Relaxed structures from a DFT study of interstitial B at the coincidence interface of tetragonal MoSi2(110) with β-Si3N4(0001)

They can include metastable forms and reference structures, such as a clean host or a free molecule. Learned potentials proposed many of the starting structures, and made any amorphous part.

A slab (BMo18N32Si60), relaxed in r2SCAN with the first 23 atoms held:
111
Lattice="6.7653 3.9183 0 -6.7868 3.9183 0 0 0 36.77" pbc="T T F"
N -0.237 2.461 15.292
N -4.623 2.764 15.269
Si 3.913 4.116 15.349
N -2.154 6.42 15.278
Si 1.504 2.248 15.356
Si 1.093 5.274 15.412
N 2.167 3.876 15.477
N 2.047 1.276 16.677
Si -4.085 3.576 16.692
N 4.467 5.071 16.654
Si -1.153 2.476 16.771
N -2.33 3.887 16.775
N 0.05 5.395 16.824
Si -1.728 5.633 16.766
Si 1.743 1.267 18.424
Si 4.189 4.919 18.395
Si -0.14 4.968 18.615
Si -2.494 3.752 18.793
Mo 1.912 6.416 18.927
Mo -0.333 2.449 19.139
Si 2.005 3.74 19.099
Si 6.443 3.812 19.066
Mo -2.563 6.351 19.054
N 1.679 4.898 5.934
B 2.913 4.532 5.959
Si 1.058 1.215 6.733
N -0.633 1.579 6.71
Si 4.862 4.203 6.719
N -1.229 6.512 6.696
N -5.243 3.46 6.807
Si 0.576 5.963 6.758
N -2.363 3.861 7.927
Si -1.378 2.377 8.135
Si -4.133 3.772 8.143
Si -1.559 5.463 8.117
N 2.003 1.494 8.187
N 4.353 4.896 8.243
N 0.148 5.178 8.239
N -0.333 2.44 9.538
N -4.604 2.84 9.547
N -2.13 6.323 9.539
Si 1.435 2.301 9.588
N 2.169 3.873 9.618
Si 3.9 4.008 9.619
Si 1.157 5.285 9.615
N 1.92 1.39 11.007
Si -1.314 2.427 11.009
Si -4.121 3.697 11.007
N -2.354 3.865 10.971
N 4.444 4.888 11.023
N 0.14 5.323 11.037
Si -1.624 5.48 11.008
N -0.312 2.429 12.434
N -4.623 2.834 12.433
N -2.117 6.355 12.433
Si 1.454 2.251 12.466
N 2.171 3.872 12.495
Si 3.936 4.056 12.475
Si 1.12 5.301 12.496
N 1.956 1.381 13.884
Si -1.287 2.448 13.899
Si -4.111 3.678 13.879
N -2.348 3.875 13.917
N 4.44 4.93 13.881
N 0.122 5.31 13.927
Si -1.639 5.503 13.896
Si -3.728 3.094 21.124
Si 3.069 1.777 21.211
Si 5.296 3.089 21.207
Si 0.798 5.722 21.202
Mo 0.807 0.473 21.29
Si -1.467 1.788 21.254
Si 0.805 3.096 21.255
Mo -1.462 4.401 21.275
Mo 3.047 4.416 21.296
Si 1.933 1.135 23.497
Mo -0.327 2.44 23.529
Mo 4.188 2.445 23.522
Si -2.578 3.757 23.455
Si 1.941 3.759 23.473
Si 6.458 3.754 23.468
Si -0.344 5.05 23.478
Si 4.178 5.055 23.51
Mo 1.925 6.365 23.515
Si -3.719 3.095 25.745
Si 0.803 5.714 25.747
Mo 0.811 0.485 25.768
Si -1.444 1.796 25.76
Si 3.074 1.795 25.755
Si 0.8 3.096 25.758
Si 5.317 3.092 25.753
Mo -1.457 4.404 25.764
Mo 3.059 4.403 25.77
Si 1.924 1.128 28.038
Mo -0.323 2.444 28.01
Mo 4.195 2.444 28.009
Si -2.57 3.76 28.038
Si 1.947 3.76 28.042
Si 6.465 3.759 28.04
Si -0.346 5.047 28.036
Si 4.171 5.047 28.039
Mo 1.925 6.362 28.006
Mo 0.811 0.484 30.199
Mo -1.458 4.403 30.199
Mo 3.059 4.403 30.2
Si -1.429 1.811 30.274
Si 3.089 1.811 30.273
Si -3.736 3.077 30.273
Si 0.781 3.076 30.276
Si 5.299 3.076 30.274
Si 0.819 5.729 30.27
